Computed values

When Y2Sc5N7 in C2/m is calculated with DFT (PBEsol), the lattice parameter along the a axis is 10.74 angstrom, the lattice parameter b is 3.239 angstrom, the unit-cell parameter c is 9.726 angstrom, the ρ_calc is 4.936 g/cm³, the avg. NN distance rNN is 2.232 angstrom and the conventional unit cell angle β is 95.73 deg.